Computed values

| Crystal | Symmetry | Case | Method | Remark | Result |
|---|---|---|---|---|---|
| bare (100) face of TiN | - | reaction [C2H3O2]* + HfCl4 → Cl* + [C2H3O2]HfCl3* at a full inhibitor layer of acetic acid (bound by AcOH → C2H3O2* + ½ H2; 5.6 per nm²), slab cell with a surface area of 1.78 nm² | r²SCAN+rVV10 | not checked against measurements; from a constrained structure, not a true saddle | transition-state energy (relative to the separated reactants) 0.80 eV; activation barrier (from the adsorbed state) 1.19 eV |
| the reaction HCOOH* → HCOO* + H* on Mo(110) precovered with 7.1 F per nm² | - | 1.12 nm² cell | r²SCAN+rVV10//rev-vdW-DF2 | the same calculation in rev-vdW-DF2 missed its lab check on clean surfaces' barriers; the layer rearranges into a higher form than its reference, and a lower one may exist; further bonds break past the saddle | activation barrier from the adsorbed reactant 0.67 eV; reverse activation barrier from the separately adsorbed products 1.58 eV; energy of the transition state less that on the clean surface, both relative to the gas 0.10 eV |
| aqueous conversion of [WO2(HPO4)(OH)2(H2O)]²⁻ (distorted octahedral, singlet, ligand bound by 1 phosphoryl O, protonated at phosphoryl O) to [WO2(PO4)(OH)(H2O)]²⁻ (octahedral, singlet, ligand bound by 2 phosphoryl O) | - | balanced by liquid water; ligand, in any protonation state: phosphate | r²SCAN-D4/SMD//B3LYP-D4 with no outer waters | not checked against measurements | standard Gibbs energy change at 25 °C -1.0 kJ/mol |
| gas-phase dissociative electron attachment e⁻ + Rh(hfac)(CO)2 → Rh(CO)2 + hfac⁻ | - | hfac: hexafluoroacetylacetonato | PBE0-D3(BJ)//ωB97X-D3(BJ) | not checked against measurements | thermochemical threshold energy at 0 K 0.35 eV |
| interstitial H near the interface of HfO2 on Si(001) | - | 0.9 Å into the Si from interface 1, the upper (001) face of Si against HfO2, bonded to 1 O at charge +1, bonded to 1 Si at charge -1 | HSE | one site in one model; one charge is only metastable; its depth differs with its charge; this method missed its lab check | transition level above valence band of Si (+1/0) 1.62 eV; transition level below conduction band of Si (+1/0) -0.49 eV; transition level above valence band of amorphous HfO2 (+1/0) 3.80 eV; transition level below conduction band of amorphous HfO2 (+1/0) 1.75 eV |
| amorphous InGaZnO_x (In/Ga/Zn molar ratio 4/2/3) | - | Zn atom (bonded to 4 O; 3.02 Å from the defect) at interstitial H (charge -1; as H on metal; nearest metals In at 1.8 Å, Zn at 1.8 Å, Ga at 2.8 Å, In at 2.9 Å and Zn at 3.0 Å) | r²SCAN | not checked against measurements; a learned potential made the glass; usually not the lowest form at this charge; without the cell's charged background, about 0.2 eV higher per unit of positive charge; with the core hole its sign may differ | initial-state Zn 1s binding-energy shift (relative to its element's mean in the defect-free film) 0.13 eV; initial-state Zn 1s binding-energy shift (relative to the same atom without the defect) -0.02 eV |
| (2,4-dimethylpentadienyl)(ethylcyclopentadienyl)ruthenium adsorbed on Co(0001), with a full layer of H in fcc hollows | - | molecular adsorption, coverage 1.19 nm⁻² | vdW-DF2 | not checked against measurements | adsorption energy (negative if bound) -0.87 eV |
| methyl-terminated amorphous SiO2 with residual OH (2.8 Si-CH3 and 1.4 OH per nm²), a model of SiOCH | - | bis(diethylamino)silane adsorbed on a full inhibitor layer of (dimethylamino)trimethylsilane (bound by SiMe3(NMe2) + H* → SiC3H9* + C2H7N; 0.7 per nm²), slab cell with a surface area of 1.45 nm² | r²SCAN+rVV10 | one patch of a glass that a learned potential made; the slab may have a lower form | shortest distance from the molecule's Si to the surface's H 2.97 Å; height of the precursor's Si above the undisturbed layer's top heavy atom -0.5 Å; net Bader charge of the adsorbed molecule 0.01 e |
| InAs | F-43m | Si on As's site at the intrinsic stacking fault on (111), charge -1 | r²SCAN (VASP) | - | Bader charge of Si (on the site nearest the fault plane) -0.4 e; shortest Si-In distance (on the site nearest the fault plane) 2.572 Å; displacement of Si off its site (on the site nearest the fault plane) 0.00 Å; Bader charge of Si (far from the fault) -0.4 e; shortest Si-In distance (far from the fault) 2.571 Å; displacement of Si off its site (far from the fault) 0.00 Å |
| a-AlOF | - | reaction Al(NH3)* + NH3(g) → Al(NH3)2* at a top Al atom (originally bonded to 4 F and 2 O), with surface reconstruction, 1.39 nm² surface cell | RPBE//r²SCAN+rVV10 | not checked against measurements; a state may be metastable; one site of one small amorphous model | reaction energy of the ligand's uptake 0.60 eV |
| AlN (amorphous) | - | reaction Al-N + H2 → Al-H + H-N of one molecule with one Al-N bond, at one 2.04 Å bond picked for a low transition state, with the attacked Al bonded to 4 N, and the leaving N to 4 Al at angles of 87°, 114° and 116° to the bond, in the product | r²SCAN+rVV10 | a learned potential made the glass | Bader charge of the attacked Al 2.36 e; Bader charge of the leaving N -2.01 e; Bader charge of the molecule's attacking H -0.75 e; Bader charge of the transferred H 0.35 e |
| amorphous In-Ga-Zn oxide (In:Ga:Zn = 10:1:1) | - | O atom (neighbours Zn at 2.02 Å (which has 5 O), In at 2.12 Å (5 O), In at 2.19 Å (6 O), In at 2.23 Å (6 O); 2.54 Å from the defect) at an O vacancy (charge 0; the missing O was bonded to 4 In; nearest metals In at 1.7 Å, In at 2.3 Å, In at 2.6 Å, In at 2.7 Å and Ga at 3.4 Å), 1 eV broadening, energy scale calibrated to ZnO's measured peak | r²SCAN with a full core hole | not checked against measurements; a learned potential made the glass; it may ionize in a larger cell | peak cross-section of the O K-edge absorption (1st of 4 peaks) 0.68 Mb; peak cross-section of the O K-edge absorption (2nd of 4 peaks) 0.94 Mb; peak cross-section of the O K-edge absorption (3rd of 4 peaks) 0.66 Mb; peak cross-section of the O K-edge absorption (4th of 4 peaks) 0.38 Mb |
| wurtzite Al0.75Sc0.25N with In on 8.33% of the cation sites | - | stress-free, one quasi-random Al32Sc12In4N48 cell | r²SCAN+rVV10 | not checked against measurements | lattice constant a 3.250 Å; lattice constant c 5.077 Å |
| interstitial C at the coincidence interface of tetragonal MoSi2(110) with N-terminated wurtzite AlN(000-1) | - | 1 solute per 0.71 nm², 4:9 surface unit cell match, twist angle 0.1°, AlN strain -2.8% and -3.1% | RPBE | the same calculation in r2SCAN missed its lab check; an idealized interface, with no sites tried inside the AlN; the fracture surfaces are metastable; the conductor would break within itself first; includes a transfer of charge that parted faces wouldn't have | Rice-Wang change in the work of separation per solute atom (negative if embrittling) (solute on the AlN fracture surface) -2.97 eV |
| gas-phase reaction WF6 + NH3 → WF5(NH2) + HF | - | - | CCSD(T)//PBE0-D3(BJ) | not checked against measurements | reaction enthalpy at 298 K 38.3 kJ/mol |
| fcc Rh(111) / Al-terminated θ-CuAl2(110) junction | - | stacking listed from the bottom, 3:1 coincidence supercell, up to 2.6% strain, close-packed rows aligned | r²SCAN | this method missed its lab check; an idealized interface; it has moments that may be an artifact | work of adhesion (between the lower Rh and the upper CuAl2) 3.80 J/m² |